First-principles data

Crystal, Symmetry, System, measured, Functional, Remark, Mean electron mass [m_e]
rhombohedral SiCl3, R-3, ε_biax = -0.8% in the (0001) plane, -, rev-vdW-DF2, -, 1.44
orthorhombic BaGaBO4, Pnma, with the lattice vectors of PbGaBO4, -, revTPSS, -, 0.52
rhombohedral NaSc2NbO6, R3, -, -, r2SCAN meta-GGA, -, 2.64
SnSi4C5, P3m1, -, -, DFT-LDA, -, 0.36
trigonal ZnO (zinc oxide), P3m1, ε_biax = +3.6% in the (0001) plane, "unstrained ZnO (phase not stated): electron mass = 0.24 m_e (single crystal, bare mass, above LO phonon frequency, Faraday effect)", TASK, -, 0.25
monoclinic CaGa4O7, C2/c, +1.5% [010] uniaxial strain, -, GLLB-SC, -, 0.42
orthorhombic TaReTe4, Pmma, -, -, optB88-vdW, doubtful, 1.03
trigonal W3MoS7Te, P3m1, -, -, r²SCAN+D3(BJ), -, 0.43
BaSnF6, Fm-3m, "+1.6% biaxial strain in the (111) plane, other dimensions held", -, HSE06 hybrid DFT, -, 0.68
triclinic C4H8N10O8, P-1, -, -, HSE06+D3(BJ), doubtful, 4.06
cubic Rb2NaFeBr6, Fm-3m, -, -, mBEEF, not the ground state; doubtful, 3.83
K2SI3Br3, Fmm2, +0.8% biaxial strain in the (001) plane, -, HSE06 hybrid DFT, -, 0.31
rhombohedral MgCd4S3Se2, R3m, -, -, r2SCAN meta-GGA, -, 0.16
Ga4TeSe3, Cm, +2.4% uniaxial strain along [010], -, rev-vdW-DF2, -, 0.08
monoclinic RuAsS, P21, -, -, DFT (PBEsol), doubtful, 1.84
monoclinic KH2PO3S, Cm, "+3% biaxial strain parallel to (001), zero out-of-plane strain", -, LAK, -, 0.45
triclinic Cu4B4TeSSe6, P1, -, -, r2SCAN meta-GGA, -, 0.40
C6Al2Cl10N2S4, P-1, -, -, PBEsol+D3(BJ), doubtful, 1.98
GaAl4Sb2As3, I-4m2, -, -, PBEsol+D3(BJ), -, 0.16
trigonal Cd3Zn5S4Se4, P3m1, under an applied pressure of 2 GPa, -, DFT (PBEsol), -, 0.11
Ca4Bi2O, I4/mmm, -, -, WC, -, 0.19
monoclinic Mg4HgPbSe4Te2, Cm, ε_biax = -1.5% in the (010) plane, -, rSCAN, -, 0.25
C30H20, P-1, -, -, r²SCAN+D3(BJ), doubtful: the cell isn't fully relaxed, 5.20
monoclinic C6H2Cl4, P21/c, -, -, DFT-LDA, -, 2.87